Formula; Symmetry; System; Functional; Remark; Aluminum-27 nuclear quadrupole coupling eQV_zz/h [MHz]; net unpaired spin inside the atomic Voronoi polyhedron [electrons]
corundum (Al2O3); -; substitutional C on the Al site adjacent to an Al vacancy (CAl–VAl), charge 0, spin 1, about C1 symmetry, nucleus: Al with 6 O at 1.81 to 2.05 Å, 4.23 Å from the atom with the most spin; DD-PBE0 on HSE06 geometries; the ground state is unsure; 5.67; -0.007
wurtzite AlN; P63mc; substitutional C on the Al site (CAl), charge +2, spin 1/2, about Cs symmetry, nucleus: Al with 4 N at 1.88 to 1.90 Å, 3.37 Å from the atom with the most spin; r²SCAN on HSE06 geometries; -; 1.78; -0.001